crystal; symmetry; case; theory; remark; electron affinity [eV]; measured
w-BN; P63mc; (11-20) surface, 7.6 Å film; r²SCAN; -; 2.33; BN (cubic, F-43m): electron affinity = -0.3 eV
hexagonal GaP; -; (112̄0) slab, 9.7 Å slab; GGA-PBE; -; 3.88; GaP (cubic, F-43m): electron affinity = 4 eV
wurtzite MgTe; P6₃mc; (112̄0) slab, 20.5 Å slab; PW91; -; 3.30; -
CdHgZnTe3; -; (010) film, about 9 Å thick ({100} on the underlying tetragonal axes); HSE06@PBE; -; 3.83; -
CuGaSSe; Cc; (010) surface, 15.4 Å film; GGA-PBE; -; 4.19; -
In₂Te₅; Cmc2₁; 2D sheet, 2 layers thick; PBE+D3(BJ); -; 4.06; -
ZrSn₂S₆; C2/m; 2D sheet, number of layers: 1; PBE+D3(BJ); -; 5.63; -
WSeS; P3̄m1; 2D sheet, 3 layers thick; PBE+D3(BJ); doubtful; 3.55; -
ordered In₀.₅Ga₀.₅Se; R3m; 2D sheet, 2 layers thick; LDA; doubtful; 4.74; -
Pb₄CdSTe₄; R3m; (112̄0) slab, 8.8 Å slab; HSE06; -; 3.56; -
Pb5S4Se; C2/m; (100) surface, 12.3 Å film; GGA-PBE; -; 3.79; -
Bi₂OS₂; -; neutral oxygen vacancy (V(O)) in a sheet, 20 atoms/cell; GGA-PBE; -; 4.27; -